| formula | symmetry | system | method | mean distance to the nearest neighbour [Å] | mean distance from the Cu site to its 6 nearest neighbours [Å] |
|---|---|---|---|---|---|
| Cu2Ba | Fd-3m, No. 227 | constrained to the BaPd2 lattice | DFT (r2SCAN) | 2.996 | 2.833 |